a near-interface Si dangling bond with two O and one Si back-bonds at SiO2 on Si(001) (model 2) (0.9 Å into the amorphous SiO2 from interface 1, total charge +1, reaction: Si-H + H on an anion → bare Si + H2) was studied in HISS (remark: one path at one site in one model; the bonds that change differ from those named; the same calculation in HSE06 missed its lab check), where its energy of the transition state relative to the neutral dangling bond alone, H2 in the gas and a hole at the valence edge of Si equals -0.34 eV.
Within HSE06, a Si dangling bond (backed by three Si, a centre of the Pb family) near the interface of Si2N2O on Si(001) (0.8 Å into the Si from interface 1, total charge +1, reaction: among the atoms of Si-H + H in a bond of the channel, a step that breaks Si-H and forms Si-Si and H-H) (remark: one path at one site in one model; a more direct path may be much lower; the H2 is bound to the site; this method missed its lab check) is found to have an energy of the transition state relative to the neutral dangling bond alone, H2 in the gas and a hole at the valence edge of Si of 0.69 eV.